gas-phase reaction PbH3 → PbH2 + H by PBE0-D3(BJ) => bond strength as the dissociation enthalpy at T = 298 K 134.9 kJ mol⁻¹, entropy of reaction at 298 K and 1 bar 104 J/(mol K)